Computed values

PBEsol run on BaInSnZn2 [P4/nmm] finished: cell volume per atom = 24.5 Å³ per atom
HSE06 run on AsIn2K2P [P-1] finished: cell volume per atom = 30.3 Å³ per atom
PBEsol run on Ge2Te3 [R-3m] finished: cell volume per atom = 26.1 Å³ per atom
r2SCAN run on Au3In5Sb [Imm2] finished: cell volume per atom = 24.2 Å³ per atom
HSE06 run on LaAl2SnSi [Cmcm] finished: cell volume per atom = 22.1 Å³ per atom
PBEsol run on Co11PbSi4 [Pm-3m] finished: cell volume per atom = 11.2 Å³ per atom
r2SCAN+D3(BJ) run on S2Sb2Te [R3m] finished: cell volume per atom = 26.7 Å³ per atom
SevenNet-l3i5 (machine-learned potential) run on ClCsHRb [R3m] finished: cell volume per atom = 36.4 Å³ per atom